When Pb2CdSnSe4 (lead cadmium tin selenide) (#160) is calculated with SG4 (remark: doubtful: the gap is so narrow that the bands may be inverted), the reciprocal of the direction-averaged inverse hole effective mass is 0.209 m0.
We ran vdW-DF-cx on a 2D sheet of Ti2SiAsTe2 and found that its density of states within about 0.4 eV of the Fermi energy is 0.371 states/eV per atom.
We ran r2SCAN+rVV10 on a 2D sheet of cobalt monoselenide (CoSe) (#166) (2-layer-thick film) and found that its E_vac − EF is 4.5 eV.
When a (001) slab of Cu4MnSe4 (copper manganese selenide) (#121) (22.2-Å-thick slab) is calculated with BLYP, the net magnetization is 0.3 μ_B/atom.
When NaMnCl3 (R-3) is calculated with HSE06, the calculated energy band gap is 5.2 eV.
When a neutral Si vacancy (site 7 of 7) in ordered Ge0.125Si0.875 (#31) (32-atom host supercell) is calculated with GFN1-xTB (tight binding), the calculated HOMO-LUMO gap is 0.000 eV.
We ran DD-r2SCANH on Mg2Sn3ZnO6 (Pm) and found that its calculated largest eigenvalue gap in the neighborhood of the Fermi level is 2.268 eV and its calculated HOMO-LUMO gap is 2.268 eV.
We ran SG4 on Ca substituting for Ti in TiCu2Al (Fm-3m) (1 in 8) and found that its density of states within about 0.4 eV of the Fermi energy is 0.379 states/eV per atom.
When a Tl-on-Sn substitution (next to 1 Ge, 1 Si and 2 Sn) in SnGe2Si4 (#1) (sublattice concentration 1/4) is calculated with HSE06, the density of states within about 0.4 eV of the Fermi energy is 0.035 states/eV per atom.
We ran r2SCAN on molybdenum mononitride (MoN) (#159) and found that its density of states within about 0.4 eV of the Fermi energy is 0.362 states/eV per atom.
When a neutral Mg vacancy in Ba-Mg-Au-Ag compound BaMgAuAg (#160) (32-atom simulation cell, with respect to the elemental phases) is calculated with HSE06 (remark: doubtful: it includes the strain energy of another functional's geometry), the energy of formation is 1.1 eV.
We ran PBEsol on a neutral Al vacancy (site 1 of 3) in Al6PAs5 (#115) (48-atom host supercell) (remark: doubtful: the cells may differ in a second way, such as a distortion that only some of them made, so their differences needn't come from the stated change) and found that its average displacement of first-nearest-neighbor atoms away from the defect site is -0.100 Å and its largest displacement of a host atom is 0.183 Å.
We ran HISS on CdZn4S4Se (#119) and found that its calculated Eg (direct) is 3.150 eV.
We ran r2SCAN on a (100) slab of CaNiSb2 (calcium nickel antimonide) (#129) (6.5-Å-thick slab) and found that its surface energy σ is 0.8 J/m².
We ran PBEsol on the Ru-Co-Ni-Ag compound RuCoNi3Ag3 (#1) and found that its density of states within about 0.4 eV of the Fermi energy is 1.167 states/eV per atom, its spin polarization near EF is -47.31 %, its maximum local spin moment is 1.842 μ_B and its energy of mixing ΔE_mix (reference states: RuCo4Ag3 and RuNi4Ag3, both in space group Cm) is -2.681 meV/atom.
When Ga substituting for Al in gamma-TiAl (P4/mmm) (1 in 16) is calculated with LDA, the density of states within about 0.4 eV of the Fermi energy is 0.889 states/eV per atom.